DFT results

Ta2NiS6 [Cc] by r²SCAN+rVV10 → ρ_calc 5.80 g/cm3, energy relative to competing phases 16 meV/atom, E_coh per atom 5.42 eV per atom, density of states at the Fermi level 0.09 per eV per atom